Simulation summary

(10-10)-oriented Ba₃In₂WO₉ surface in P-3m1 | the study of adsorption in HSE06 (starting from r2SCAN's structures) | adsorption energy of H by HSE06 -1.01 eV